At the ωB97M-V/SMD//B3LYP-D4 with no outer waters level, aqueous [Ce(H2O)9]⁴⁺ (tricapped trigonal prismatic, singlet) shows a lowest Wiberg index between cerium and an aqua ligand of 0.44 and a highest Wiberg bond index (WBI) between Ce and a coordinated water molecule of 0.47.